DFT results

* HfPt2O6 (space group P-31m, trigonal): r²SCAN low-frequency dielectric constant 16
* Cs2CaH2F2 (space group I4/mmm, tetragonal): r2SCAN+D3(BJ) low-frequency dielectric constant 7
* TlAsF4 (space group C2, monoclinic): GGA-PBEsol low-frequency dielectric constant 14
* silver lanthanum double molybdate (LaAgMo2O8) (space group I-4, tetragonal), under 15 GPa pressure: GGA-PBEsol low-frequency dielectric constant 17
* ZnMg3SeTe3 (space group Pmm2, orthorhombic): GGA-PBEsol low-frequency dielectric constant 9
* TiSi5C6 (space group P3m1, trigonal): GGA-PBEsol (remark: doubtful) low-frequency dielectric constant 14
* BeTe (space group P42/mnm), +2% uniaxial strain along [110]: r²SCAN low-frequency dielectric constant 8
* CdZn7Se2Te6 (space group Pmm2, orthorhombic), -1.6% (010) biaxial strain: r²SCAN low-frequency dielectric constant 10
* BaAu2O4 (space group I41/a, tetragonal): GGA-PBEsol low-frequency dielectric constant 11
* In2GaAl3P6 (space group P31m, trigonal): GGA-PBEsol low-frequency dielectric constant 12
* strontium titanium oxide (SrTiO3) (space group P21/m, monoclinic), +3% [001] uniaxial strain: r²SCAN low-frequency dielectric constant 10; vs experimental value: unstrained SrTiO3 (perovskite, Pm-3m): static permittivity 300 (298 K)
* Rb6ICl5 (space group P-62m): GGA-PBEsol low-frequency dielectric constant 6
* Na4GaI5 (space group I4/m): GGA-PBEsol low-frequency dielectric constant 11
* BaSr2CaSe4 (space group Cmmm, orthorhombic), +1.5% (010) biaxial strain: GGA-PBEsol low-frequency dielectric constant 13
* Mg2BN2Br (space group C2/c, monoclinic): r²SCAN low-frequency dielectric constant 9
* Li2MgSnSe2Te2 (space group C2, monoclinic): GGA-PBEsol (remark: doubtful) low-frequency dielectric constant 9